Simulation summary

1. Gd/Ta co-substituted Pca2₁ Hf0.5Zr0.5O2 (Gd on 12.5% of cation sites, Ta on 12.5% of cation sites), no applied stress, one SQS realization with cell contents Hf12Zr12Gd4Ta4O64: DFT (PBEsol) (remark: not checked against measurements) Hill bulk modulus 197 GPa, Hill shear modulus 99 GPa
2. Ga-substituted polar orthorhombic HfO2 with Ga on 18.8% of cation sites and 4.69% of the O sites vacant to compensate it, no applied stress, one SQS realization with cell contents Hf26Ga6O61: DFT (PBEsol) (remark: not checked against measurements) Hill bulk modulus 173 GPa, Hill shear modulus 80 GPa
3. polar orthorhombic (Pca21) Hf0.5Zr0.5O2 with La on 3.12% of the cation sites, Y on 3.12% of the cation sites and compensating vacancies on 1.56% of the O sites, stress-free, one quasi-random Hf15Zr15LaYO63 cell: DFT (PBEsol) (remark: not checked against measurements) Hill bulk modulus 202 GPa, Hill shear modulus 100 GPa
4. monoclinic (P21/c) HfO2 with La on 3.12% of the cation sites, Sc on 3.12% of the cation sites and compensating vacancies on 1.56% of the O sites, stress-free, one quasi-random Hf30LaScO63 cell: r2SCAN+rVV10 (remark: not checked against measurements) Hill bulk modulus 180 GPa, Hill shear modulus 98 GPa
5. polar orthorhombic (Pca21) HfO2 with Nd on 12.5% of the cation sites and compensating vacancies on 3.12% of the O sites, stress-free, one quasi-random Hf28Nd4O62 cell: DFT (PBEsol) (remark: not checked against measurements; the polar phase is strongly distorted) Hill bulk modulus 194 GPa, Hill shear modulus 87 GPa
6. monoclinic (P21/c) HfO2 with Zr on 75% of the cation sites, with the dopants filling adjacent cation planes in turn, normal to the polar phase's b axis, stress-free, Zr24Hf8O64 cell: r2SCAN+rVV10 (remark: not checked against measurements) Hill bulk modulus 174 GPa, Hill shear modulus 96 GPa
7. Al/Nb co-substituted Pca2₁ Hf0.5Zr0.5O2 (Al on 12.5% of cation sites, Nb on 12.5% of cation sites), no applied stress, one SQS realization with cell contents Hf12Zr12Al4Nb4O64: DFT (r2SCAN) (remark: not checked against measurements; uncertain, as one strain is very soft) Hill bulk modulus 69 GPa, Hill shear modulus 64 GPa
8. P42/nmc-phase ZrO2 with 6.25% Ge cation substitution and uncompensated vacancies on 3.12% of the O sites, no applied stress, one SQS realization with cell contents Zr30Ge2O62: r2SCAN+rVV10 (remark: not checked against measurements) Hill bulk modulus 177 GPa, Hill shear modulus 43 GPa
9. Pca21-phase ZrO2 in which Si fills adjacent cation planes normal to a in turn, on 12.5% of the cation sites, Zr28Si4O64 periodic cell, no epitaxial constraint, relaxed lattice: hybrid DFT (HSE06) (remark: not checked against measurements) Hill bulk modulus 202 GPa, Hill shear modulus 91 GPa
10. monoclinic (P21/c) ZrO2 with Ni on 9.38% of the cation sites and compensating vacancies on 4.69% of the O sites, stress-free, one quasi-random Zr29Ni3O61 cell: r2SCAN+rVV10 (remark: not checked against measurements) Hill bulk modulus 191 GPa, Hill shear modulus 83 GPa
11. tetragonal P42/nmc HfO2 co-doped with Sc on 3.12% of cation sites and H on 1.56% of anion sites, no applied stress, one SQS realization with cell contents Hf31ScO63H: r2SCAN+rVV10 (remark: not checked against measurements) Hill bulk modulus 202 GPa, Hill shear modulus 69 GPa
12. Hf0.5Zr0.5O2 with the monoclinic P21/c structure, Cr acceptors on 12.5% of the cation sublattice, O-site vacancies (3.12%) providing charge compensation, no applied stress, one SQS realization with cell contents Hf14Zr14Cr4O62: r2SCAN+rVV10 (remark: not checked against measurements) Hill bulk modulus 168 GPa, Hill shear modulus 94 GPa